Within PBE, Al3P2As in Cm, monoclinic is found to have a volume of 21.8 Å³ per atom.
Within PET-OMat-S (machine-learned potential), an ultrathin sheet of GeSc2Te4 is found to have a formation energy of -0.86 eV per atom.